Calculated properties

MnAl2 (space group No. 70), neutral manganese vacancy (VMn), 24-atom cell
functional: r2SCAN
mean outward relaxation of the nearest neighbours around the defect: -0.040 Å
largest atomic shift in the host crystal: 0.103 Å

Hf3ZrPd2 (space group No. 99), (110) face, 6.9 Å film
functional: r2SCAN
density of states within about 0.2 eV of the Fermi energy: 1.033 states/eV per atom

antifluorite Mg2Ge (space group No. 225)
functional: LDA
remark: doubtful: it includes the strain energy of another functional's geometry
E_f: -0.26 eV atom⁻¹
experiment: formation enthalpy -115 kJ/mol

TaRu3B (space group No. 221), neutral tantalum self-interstitial (Ta_i), 40-atom cell, from the pure elements
functional: PET-OMat-S (machine-learned potential)
formation energy: 4.83 eV